Computed values

Calculations on IrIn3 in No. 136 (r2SCAN lattice parameters and atomic positions) with r2SCAN with spin–orbit coupling + Boltzmann transport with a constant relaxation time (remark: the same calculation in r2SCAN missed its lab check on Hall coefficients for a constant mean free path; the mean Hall coefficient's sign depends on the scattering that is assumed) yield a 295 K ordinary Hall coeff. (low field, B along a, − for electrons, + for holes) of -1.31 ×10⁻¹⁰ m³/C, an initial slope dρ_H/dB of the ordinary Hall resistivity at 295 K for B ∥ c (negative if electron-like) of -27.9 ×10⁻¹⁰ m³/C and a directionally averaged low-field Hall coefficient R_0 at T = 295 K of -10.2 ×10⁻¹⁰ m³/C. Calculations on Lu2Pd2Pb in No. 127 (r2SCAN lattice parameters and atomic positions) with r2SCAN + Boltzmann transport with a constant mean free path (remark: this method missed its lab check; the bands' parts of the mean Hall coefficient nearly cancel, so unequal scattering could change even its sign) yield a 295 K ordinary Hall coeff. (low field, B along a, − for electrons, + for holes) of 0.482 ×10⁻¹⁰ m³/C, an initial slope dρ_H/dB of the ordinary Hall resistivity at 295 K for B ∥ c (negative if electron-like) of -0.194 ×10⁻¹⁰ m³/C and a directionally averaged low-field Hall coefficient R_0 at T = 295 K of 0.257 ×10⁻¹⁰ m³/C. Calculations on CaHgSn in No. 186 (r2SCAN lattice parameters and atomic positions) with LAK + Boltzmann transport with a constant mean free path (remark: the same calculation in r2SCAN missed its lab check; a component's sign depends on the scattering that is assumed; so anisotropic that a polycrystal's value can lie far from the mean) yield a 295 K ordinary Hall coeff. (low field, B along a, − for electrons, + for holes) of -61.5 ×10⁻¹⁰ m³/C, an initial slope dρ_H/dB of the ordinary Hall resistivity at 295 K for B ∥ c (negative if electron-like) of -57.9 ×10⁻¹⁰ m³/C and a directionally averaged low-field Hall coefficient R_0 at T = 295 K of -60.3 ×10⁻¹⁰ m³/C. With PBEsol + Boltzmann transport with a constant mean free path, we obtain for Pt2CuIn in P4/mmm (r2SCAN structure) (remark: the same calculation in r2SCAN missed its lab check) a 295 K ordinary Hall coeff. (low field, B along a, − for electrons, + for holes) of 1.66 ×10⁻¹⁰ m³/C, an initial slope dρ_H/dB of the ordinary Hall resistivity at 295 K for B ∥ c (negative if electron-like) of 8.25 ×10⁻¹⁰ m³/C and a directionally averaged low-field Hall coefficient R_0 at T = 295 K of 3.86 ×10⁻¹⁰ m³/C. Calculations on ZrNiP2 in No. 129 (r2SCAN lattice parameters and atomic positions) with r2SCAN with spin–orbit coupling + Boltzmann transport with a constant relaxation time (remark: the same calculation in r2SCAN missed its lab check on Hall coefficients for a constant mean free path; a component's sign depends on the scattering that is assumed; so anisotropic that a polycrystal's value can lie far from the mean) yield a 295 K ordinary Hall coeff. (low field, B along a, − for electrons, + for holes) of -3.73 ×10⁻¹⁰ m³/C, an initial slope dρ_H/dB of the ordinary Hall resistivity at 295 K for B ∥ c (negative if electron-like) of -3.56 ×10⁻¹⁰ m³/C and a directionally averaged low-field Hall coefficient R_0 at T = 295 K of -3.68 ×10⁻¹⁰ m³/C. Calculations on YPd5Al2 in No. 139 (r2SCAN lattice parameters and atomic positions) with PBEsol + Boltzmann transport with a constant mean free path (remark: the same calculation in r2SCAN missed its lab check; the mean Hall coefficient's sign depends on the scattering that is assumed; so anisotropic that a polycrystal's value can lie far from the mean) yield a 295 K ordinary Hall coeff. (low field, B along a, − for electrons, + for holes) of 0.104 ×10⁻¹⁰ m³/C, an initial slope dρ_H/dB of the ordinary Hall resistivity at 295 K for B ∥ c (negative if electron-like) of 2.16 ×10⁻¹⁰ m³/C and a directionally averaged low-field Hall coefficient R_0 at T = 295 K of 0.791 ×10⁻¹⁰ m³/C. With RPBE + Boltzmann transport with electron-phonon scattering, we obtain for D022 Al3V in I4/mmm (remark: the same calculation in r2SCAN missed its lab check on Hall coefficients for a constant mean free path; may not be converged) a 295 K ordinary Hall coeff. (low field, B along a, − for electrons, + for holes) of -74.3 ×10⁻¹⁰ m³/C, an initial slope dρ_H/dB of the ordinary Hall resistivity at 295 K for B ∥ c (negative if electron-like) of 53.4 ×10⁻¹⁰ m³/C, a directionally averaged low-field Hall coefficient R_0 at T = 295 K of -31.7 ×10⁻¹⁰ m³/C and a μ_Hall (295 K, e-ph scattering only, from direction-averaged quantities) of 87 cm²/Vs. With r2SCAN + Boltzmann transport with a constant mean free path, we obtain for Zr5SiSb3 in No. 193 (r2SCAN lattice parameters and atomic positions) (remark: this method missed its lab check) a 295 K ordinary Hall coeff. (low field, B along a, − for electrons, + for holes) of -22.2 ×10⁻¹⁰ m³/C, an initial slope dρ_H/dB of the ordinary Hall resistivity at 295 K for B ∥ c (negative if electron-like) of -2.48 ×10⁻¹⁰ m³/C and a directionally averaged low-field Hall coefficient R_0 at T = 295 K of -15.7 ×10⁻¹⁰ m³/C. With r2SCAN with spin–orbit coupling + Boltzmann transport with a constant mean free path, we obtain for inverse perovskite La3InN (r2SCAN lattice parameters and atomic positions) (remark: the same calculation in r2SCAN missed its lab check; without dispersion, so weakly bound layers or chains may lie too far apart) a 295 K ordinary Hall coeff. (low field, − for electrons, + for holes) of -2.87 ×10⁻¹⁰ m³/C. With HSE06 + Boltzmann transport with a constant relaxation time, we obtain for A15 Mo3Ir (r2SCAN lattice parameters and atomic positions) (remark: the same calculation in r2SCAN missed its lab check on Hall coefficients for a constant mean free path; the lattice has imaginary phonons at 295 K in one or more functionals; the mean Hall coefficient's sign depends on the scattering that is assumed) a 295 K ordinary Hall coeff. (low field, − for electrons, + for holes) of -2.45 ×10⁻¹⁰ m³/C. Calculations on C16 Zr2Ni in No. 140 (r2SCAN lattice parameters and atomic positions) with LAK + Boltzmann transport with a constant relaxation time (remark: the same calculation in r2SCAN missed its lab check on Hall coefficients for a constant mean free path; the mean Hall coefficient's sign depends on the scattering that is assumed) yield a 295 K ordinary Hall coeff. (low field, B along a, − for electrons, + for holes) of 2.75 ×10⁻¹⁰ m³/C, an initial slope dρ_H/dB of the ordinary Hall resistivity at 295 K for B ∥ c (negative if electron-like) of -3.78 ×10⁻¹⁰ m³/C and a directionally averaged low-field Hall coefficient R_0 at T = 295 K of 0.574 ×10⁻¹⁰ m³/C. Calculations on LiRh2Ge in No. 225 (r2SCAN lattice parameters and atomic positions) with r2SCAN with spin–orbit coupling + Boltzmann transport with a constant mean free path (remark: the same calculation in r2SCAN missed its lab check) yield a 295 K ordinary Hall coeff. (low field, − for electrons, + for holes) of 3.00 ×10⁻¹⁰ m³/C.